DFT-r2SCAN predicts that an indium atom occupying a copper lattice site in copper dialuminide (CuAl2) (I4/mcm, tetragonal) has a μ(In) of 0.0 μ_B, a V_rel of 18.0 Å³, a shortest In-Cu interatomic distance of 2.46 Å and a shortest In-Al interatomic distance of 2.76 Å.